Calculated properties

Within HISS+SOC, K2YBiS4 (P2/m) (remark: doubtful) is found to have a hole mass (harmonic mean over directions) of 0.621 m_e. B2PSb (R3m) (at 8 GPa) was studied in HSE06, where its computed band gap equals 0.84 eV. Within r2SCAN+rVV10, WSTe (R3m) ((0001) plane strained biaxially by -1%) is found to have an energy relative to the unstrained cell of 3.092 meV/atom and a mean in-plane stress, positive in tension of -2.273 GPa. SrSn5 (P6/mmm) was studied in WC, where its density of states within about 0.2 eV of the Fermi level equals 0.463 states/eV per atom. Within HISS, In2Ga2N3Sb (Pm) is found to have a volume of 16.6 Å³ per atom. LaAuS2 (P21/m) (+1.2% uniaxial strain along [100]) was studied in HSEsol, where its computed band gap equals 2.23 eV. Within PET-OMat-S (machine-learned potential), Cs2ThI2Br4 (C2/m) is found to have a highest zone-centre vibration of the computed cell of 177.3 cm⁻¹ and an energy of mixing from Cs2ThI6 and Cs2ThBr6 in the P-3m1 structure of 0.912 meV/atom. Within PET-MAD-S 1.6 (machine-learned potential), ScNb4Cu (P4/mmm) (remark: without LO-TO splitting) is found to have a highest zone-center phonon frequency of 220 cm⁻¹. Within r2SCAN+SOC, CsMg4PAs2 (P4/mmm) (-1% biaxial strain in the (100) plane) is found to have an energy relative to the unstrained cell of 1.234 meV/atom and a mean in-plane stress, positive in tension of -0.764 GPa. HfZr4MoN6 (P3m1) was studied in PBEsol, where its density of states within about 0.4 eV of the Fermi level equals 0.399 states/eV per atom. HfZrZnN (C2/m) was studied in LDA (remark: doubtful: it includes the strain energy of another functional's geometry), where its energy of mixing from Hf2ZnN and Zr2ZnN in the R-3m structure equals -12.71 meV/atom. CuAu3Ag8 (C2/m) was studied in MACE-MPA-0 (machine-learned potential), where its bulk modulus equals 95 GPa. Within SCAN0, Cu2CrS4 (P-42m) is found to have a computed smallest direct gap of 2.171 eV. CaY2F8 (C2/m) was studied in SevenNet-0 (machine-learned potential) (remark: without LO-TO splitting), where its highest zone-center phonon frequency equals 504 cm⁻¹. In3BP4 (P-4m2) was studied in GFN1-xTB (tight binding), where its volume equals 22.7 Å³ per atom. Within r²SCAN, PbMgSSe (C2/m) is found to have a hole mass (harmonic mean over directions) of 0.551 m_e. ordered ScP0.25As0.75 (Cmmm) (+3% strain along [010], no Poisson relaxation) was studied in AM05, where its density of states within about 0.2 eV of the Fermi level equals 0.132 states/eV per atom. Within r2SCAN+rVV10, Ag2CdHfSe2Te2 (Fmm2) is found to have a formation energy of -0.52 eV per atom. Within HSE06, gold diantimonide (Pnnm) (lattice parameters set to PdSb2 values) is found to have a density of states within about 0.2 eV of the Fermi level of 0.384 states/eV per atom. Within HSE06, La3LuAg4O4 (I4mm) (remark: without LO-TO splitting) is found to have a highest zone-center phonon frequency of 561 cm⁻¹. Ca4Ta2O9 (P63/m) was studied in SevenNet-l3i5 (machine-learned potential), where its formation energy equals -3.05 eV per atom. HgGa4P4Se (R3m) ((0001) plane strained biaxially by -0.75%) was studied in DD-r2SCANH+SOC, where its computed smallest direct gap equals 1.630 eV. LaAl (Pm-3m) was studied in vdW-DF-C09, where its formation energy equals -0.34 eV per atom. yttrium orthoaluminate (Pnma) was studied in HSE06+BSE, where its refractive index at 589 nm with excitons equals 2.034. In experiments on it, the refractive index is 1.95 (298 K, Ce-activated). Within HSE06, hexagonal-diamond germanium (-2% uniaxial deformation along [1-100]) is found to have a computed smallest direct gap of 0.331 eV. Within GFN1-xTB (tight binding), germanium carbide (R-3m) ((0001) plane strained biaxially by -1.5%) is found to have a computed smallest direct gap of 1.419 eV. Within PET-MAD-S 1.6 (machine-learned potential), Ti2Ru3IrAl2 (I-4m2) is found to have a shear modulus (Hill average) of 114.2 GPa, a Young's modulus (Hill average) of 287.5 GPa, an elastic constant C11 of 346.5 GPa, an elastic constant C12 of 150.3 GPa, an elastic constant C13 of 100.0 GPa and an elastic constant C33 of 396.5 GPa. Within SevenNet-l3i5 (machine-learned potential), Sc4Ir3 (R-3m) is found to have a bulk modulus of 114 GPa. Ti3S2Se4 (P-3m1) was studied in r2SCAN+D3(BJ), where its density equals 4.634 g/cm³, its mean distance to the nearest neighbour equals 2.502 Å, its lattice constant a equals 3.486 Å, its lattice constant c equals 17.82 Å and its mean distance from the Ti site to its 6 nearest neighbours equals 2.502 Å. ordered ZnS0.6Te0.4 (Imm2) was studied in PET-OMat-S (machine-learned potential), where its lowest optical phonon at the zone centre (negative if imaginary) equals 46.64 cm⁻¹, its mean lattice thermal conductivity at 300 K equals 7.862 W/(m K) and its mean lattice thermal conductivity at 300 K with a single isotope of each element equals 8.145 W/(m K). Within LDA, Cu2CdSnTe4 (I-42m) (-1.6% uniaxial deformation along [001]) is found to have a computed band gap of 0.00 eV. Na2LiRhH6 (P-3m1) was studied in RS-DDH, where its computed band gap equals 5.36 eV.